First-principles data

BaSrCa2Se4 in P2/m, No. 10 by HSE06 => computed energy band gap 2.81 eV